Simulation summary

With DFT (r2SCAN), we obtain for Ti-doped polar orthorhombic ZrO2 (Pca2₁) with Ti on 18.8% of cation sites (zero stress, single Zr26Ti6O64 SQS, single domain, axis 1 ∥ long axis, axis 3 ∥ P (fluorite reference)) (remark: not checked against measurements) an elastic tensor component C11 of 180 GPa, an elastic tensor component C22 of 342 GPa, an elastic tensor component C33 of 340 GPa, an elastic tensor component C23 of 103 GPa, an elastic tensor component C13 of 30 GPa and an elastic tensor component C12 of 61 GPa. Calculations on polar o-HfO2 with 3.12% of the cations replaced by Pb and 1.56% of the O sites left vacant as compensation (zero stress, single Hf31PbO63 SQS, single domain, axis 1 ∥ long axis, axis 3 ∥ P (fluorite reference)) with DFT (r2SCAN) (remark: not checked against measurements) yield an elastic tensor component C11 of 367 GPa, an elastic tensor component C22 of 385 GPa, an elastic tensor component C33 of 387 GPa, an elastic tensor component C23 of 123 GPa, an elastic tensor component C13 of 103 GPa and an elastic tensor component C12 of 134 GPa. With DFT (r2SCAN), we obtain for o-HfO2 (Pca2₁, polar) ((001) film, 0% biaxial strain, single domain, axis 1 = long axis, axis 3 ∥ P (fluorite reference)) (remark: not checked against measurements) an elastic tensor component C11 of 391 GPa, an elastic tensor component C22 of 419 GPa, an elastic tensor component C33 of 411 GPa, an elastic tensor component C23 of 134 GPa, an elastic tensor component C13 of 112 GPa and an elastic tensor component C12 of 149 GPa. Calculations on the polar Pca2₁ phase of Hf0.5Zr0.5O2 with 6.25 cat.% La and F on 3.12% of anion sites (zero stress, single Hf15Zr15La2O62F2 SQS, single domain, axis 1 ∥ long axis, axis 3 ∥ P (fluorite reference)) with DFT (LDA) (remark: not checked against measurements) yield an elastic tensor component C11 of 377 GPa, an elastic tensor component C22 of 388 GPa, an elastic tensor component C33 of 373 GPa, an elastic tensor component C23 of 141 GPa, an elastic tensor component C13 of 128 GPa and an elastic tensor component C12 of 161 GPa. Calculations on polar o-HfO2 with 12.5% of the cations replaced by Bi and 3.12% of the O sites left vacant as compensation (zero stress, single Hf28Bi4O62 SQS, single domain, axis 1 ∥ long axis, axis 3 ∥ P (fluorite reference)) with DFT (PBEsol) (remark: not checked against measurements) yield an elastic tensor component C11 of 287 GPa, an elastic tensor component C22 of 321 GPa, an elastic tensor component C33 of 322 GPa, an elastic tensor component C23 of 114 GPa, an elastic tensor component C13 of 94 GPa and an elastic tensor component C12 of 121 GPa. With DFT (PBEsol), we obtain for polar o-ZrO2 with 6.25% of the cations replaced by Er and 1.56% of the O sites left vacant as compensation (one Zr30Er2O63 quasi-random supercell as a single-domain (111) film, equibiaxial strain of 0%, Voigt axes set with 1 on the long axis and 3 on the polarization vector counted from the fluorite structure) (remark: not checked against measurements) an elastic tensor component C11 of 349 GPa, an elastic tensor component C22 of 364 GPa, an elastic tensor component C33 of 361 GPa, an elastic tensor component C23 of 125 GPa, an elastic tensor component C13 of 113 GPa and an elastic tensor component C12 of 144 GPa. With DFT (LDA), we obtain for wz-Al0.67Sc0.33N with a cation-site Ga concentration of 8.33% ((0001) thin film under -1% biaxial strain, one quasirandom Al28Sc16Ga4N48 supercell, monodomain state) (remark: not checked against measurements) an elastic tensor component C11 of 314 GPa, an elastic tensor component C12 of 164 GPa, an elastic tensor component C13 of 142 GPa, an elastic tensor component C33 of 220 GPa and an elastic tensor component C44 of 90 GPa. With DFT (r2SCAN), we obtain for polar orthorhombic (Pca21) HfO2 with Y on 3.12% of the cation sites and Nb on 3.12% of the cation sites (stress-free, one quasi-random Hf30YNbO64 cell, single domain, axis 1 the long one and 3 along the polarization as counted from fluorite) (remark: not checked against measurements) an elastic tensor component C11 of 372 GPa, an elastic tensor component C22 of 410 GPa, an elastic tensor component C33 of 401 GPa, an elastic tensor component C23 of 131 GPa, an elastic tensor component C13 of 107 GPa and an elastic tensor component C12 of 142 GPa. Calculations on wz-AlN with a cation-site In concentration of 16.7% ((0001) thin film under -3% biaxial strain, one quasirandom Al40In8N48 supercell, monodomain state) with r2SCAN+rVV10 (remark: not checked against measurements) yield an elastic tensor component C11 of 415 GPa, an elastic tensor component C12 of 177 GPa, an elastic tensor component C13 of 114 GPa, an elastic tensor component C33 of 438 GPa and an elastic tensor component C44 of 93 GPa. Calculations on polar o-ZrO2 with 18.8% of the cations replaced by Sm and 4.69% of the O sites left vacant as compensation (zero stress, single Zr26Sm6O61 SQS, single domain, axis 1 ∥ long axis, axis 3 ∥ P (fluorite reference)) with DFT (r2SCAN) (remark: not checked against measurements; the polar phase is strongly distorted) yield an elastic tensor component C11 of 291 GPa, an elastic tensor component C22 of 361 GPa, an elastic tensor component C33 of 358 GPa, an elastic tensor component C23 of 127 GPa, an elastic tensor component C13 of 90 GPa and an elastic tensor component C12 of 114 GPa. Calculations on polar o-ZrO2 with 18.8% of the cations replaced by Sb and 4.69% of the O sites left vacant as compensation (zero stress, single Zr26Sb6O61 SQS, single domain, axis 1 ∥ long axis, axis 3 ∥ P (fluorite reference)) with DFT (LDA) (remark: not checked against measurements) yield an elastic tensor component C11 of 301 GPa, an elastic tensor component C22 of 303 GPa, an elastic tensor component C33 of 307 GPa, an elastic tensor component C23 of 116 GPa, an elastic tensor component C13 of 100 GPa and an elastic tensor component C12 of 122 GPa. Calculations on polar orthorhombic (Pca21) Hf0.5Zr0.5O2 with La on 6.25% of the cation sites, Si on 3.12% of the cation sites and compensating vacancies on 1.56% of the O sites (stress-free, one quasi-random Zr15Hf14La2SiO63 cell, single domain, axis 1 the long one and 3 along the polarization as counted from fluorite) with hybrid DFT (HSE06) (remark: not checked against measurements) yield an elastic tensor component C11 of 304 GPa, an elastic tensor component C22 of 355 GPa, an elastic tensor component C33 of 348 GPa, an elastic tensor component C23 of 123 GPa, an elastic tensor component C13 of 99 GPa and an elastic tensor component C12 of 114 GPa. Calculations on wurtzite Al0.67Sc0.33N with Ge on 18.8% of the cation sites and compensating vacancies on 6.25% of the cation sites (stress-free, one quasi-random Al20Sc16Ge9N48 cell, single domain) with DFT (PBEsol) (remark: not checked against measurements) yield an elastic tensor component C11 of 253 GPa, an elastic tensor component C12 of 127 GPa, an elastic tensor component C13 of 108 GPa, an elastic tensor component C33 of 175 GPa and an elastic tensor component C44 of 87 GPa. Calculations on polar orthorhombic (Pca21) HfO2 with Dy on 12.5% of the cation sites and compensating vacancies on 3.12% of the O sites (stress-free, one quasi-random Hf28Dy4O62 cell, single domain, axis 1 the long one and 3 along the polarization as counted from fluorite) with hybrid DFT (HSE06) (remark: not checked against measurements) yield an elastic tensor component C11 of 324 GPa, an elastic tensor component C22 of 386 GPa, an elastic tensor component C33 of 390 GPa, an elastic tensor component C23 of 130 GPa, an elastic tensor component C13 of 102 GPa and an elastic tensor component C12 of 135 GPa. With DFT (r2SCAN), we obtain for wurtzite AlN co-doped with Mg (8.33% of cation sites) and Hf (8.33% of cation sites) ((0001) thin film under +1% biaxial strain, one quasirandom Al40Mg4Hf4N48 supercell, monodomain state) (remark: not checked against measurements) an elastic tensor component C11 of 341 GPa, an elastic tensor component C12 of 127 GPa, an elastic tensor component C13 of 113 GPa, an elastic tensor component C33 of 277 GPa and an elastic tensor component C44 of 115 GPa. With DFT (r2SCAN), we obtain for polar orthorhombic (Pca21) Hf0.5Zr0.5O2 with Ca on 6.25% of the cation sites and compensating vacancies on 3.12% of the O sites ((111) film at -2% biaxial strain, one quasi-random Hf15Zr15Ca2O62 cell, single domain, axis 1 the long one and 3 along the polarization as counted from fluorite) (remark: not checked against measurements) an elastic tensor component C11 of 382 GPa, an elastic tensor component C22 of 379 GPa, an elastic tensor component C33 of 384 GPa, an elastic tensor component C23 of 131 GPa, an elastic tensor component C13 of 131 GPa and an elastic tensor component C12 of 162 GPa. With DFT (LDA), we obtain for wurtzite AlN co-doped with Sr (25% of cation sites) and Zr (25% of cation sites) (cell and ions relaxed to zero stress, one Al24Sr12Zr12N48 SQS cell, single ferroelectric domain) (remark: not checked against measurements) an elastic tensor component C11 of 204 GPa, an elastic tensor component C12 of 119 GPa, an elastic tensor component C13 of 99 GPa, an elastic tensor component C33 of 145 GPa and an elastic tensor component C44 of 63 GPa. With DFT (LDA), we obtain for wz-GaN with a cation-site La concentration of 16.7% ((0001) thin film under +3% biaxial strain, one quasirandom Ga40La8N48 supercell, monodomain state) (remark: not checked against measurements) an elastic tensor component C11 of 229 GPa, an elastic tensor component C12 of 95 GPa, an elastic tensor component C13 of 93 GPa, an elastic tensor component C33 of 261 GPa and an elastic tensor component C44 of 72 GPa. With r2SCAN+rVV10, we obtain for polar o-HfO2 with 12.5% of the cations replaced by La and 3.12% of the O sites left vacant as compensation (one Hf28La4O62 quasi-random supercell as a single-domain (001) film, equibiaxial strain of 0%, Voigt axes set with 1 on the long axis and 3 on the polarization vector counted from the fluorite structure) (remark: not checked against measurements) an elastic tensor component C11 of 319 GPa, an elastic tensor component C22 of 359 GPa, an elastic tensor component C33 of 379 GPa, an elastic tensor component C23 of 134 GPa, an elastic tensor component C13 of 118 GPa and an elastic tensor component C12 of 131 GPa. With DFT (LDA), we obtain for In-substituted wurtzite AlN (8.33% of all cation sites) with substitution limited to every second c-plane cation layer (monodomain state, Al44In4N48 cell at its equilibrium lattice parameters) (remark: not checked against measurements) an elastic tensor component C11 of 375 GPa, an elastic tensor component C12 of 140 GPa, an elastic tensor component C13 of 111 GPa, an elastic tensor component C33 of 365 GPa and an elastic tensor component C44 of 107 GPa. With hybrid DFT (HSE06), we obtain for wz-AlN with a cation-site Y concentration of 4.17% (cell and ions relaxed to zero stress, one Al46Y2N48 SQS cell, single ferroelectric domain) (remark: not checked against measurements) an elastic tensor component C11 of 381 GPa, an elastic tensor component C12 of 140 GPa, an elastic tensor component C13 of 114 GPa, an elastic tensor component C33 of 352 GPa and an elastic tensor component C44 of 115 GPa. With DFT (r2SCAN), we obtain for polar orthorhombic (Pca21) Hf0.5Zr0.5O2 with La on 6.25% of the cation sites and compensating vacancies on 1.56% of the O sites ((001) film at +2% biaxial strain, one quasi-random Hf15Zr15La2O63 cell, single domain, axis 1 the long one and 3 along the polarization as counted from fluorite) (remark: not checked against measurements) an elastic tensor component C11 of 167 GPa, an elastic tensor component C22 of 327 GPa, an elastic tensor component C33 of 329 GPa, an elastic tensor component C23 of 98 GPa, an elastic tensor component C13 of 48 GPa and an elastic tensor component C12 of 45 GPa. With r2SCAN+rVV10, we obtain for Zr-doped polar orthorhombic HfO2 (Pca2₁) with Zr on 25% of cation sites (zero stress, single Hf24Zr8O64 SQS, single domain, axis 1 ∥ long axis, axis 3 ∥ P (fluorite reference)) (remark: not checked against measurements) an elastic tensor component C11 of 405 GPa, an elastic tensor component C22 of 412 GPa, an elastic tensor component C33 of 399 GPa, an elastic tensor component C23 of 133 GPa, an elastic tensor component C13 of 118 GPa and an elastic tensor component C12 of 157 GPa. With hybrid DFT (HSE06), we obtain for wurtzite-type Al0.67Sc0.33N containing O at 12.5% of anion sites and charge-balancing cation vacancies at 4.17% of cation sites (cell and ions relaxed to zero stress, one Al30Sc16N42O6 SQS cell, single ferroelectric domain) (remark: not checked against measurements) an elastic tensor component C11 of 283 GPa, an elastic tensor component C12 of 139 GPa, an elastic tensor component C13 of 118 GPa, an elastic tensor component C33 of 189 GPa and an elastic tensor component C44 of 98 GPa.